First-principles data

oxygen vacancy (V_O) close to the interface between amorphous Al$_2$O$_3$ and amorphous InGa$_3$Zn$_2$O$_8$, distance to interface 2 = 5.0 Å, in a-InGa$_3$Zn$_2$O$_8$, nearest neighbors 2 × Ga, 2 × Zn by HISS (remark: one site in one model; a metastable level in HSE06; the glass itself may hold the carrier; the same calculation in HSE06 missed its lab check) → (+1/0) charge transition level above the a-InGa$_3$Zn$_2$O$_8$ VBM 2.89 eV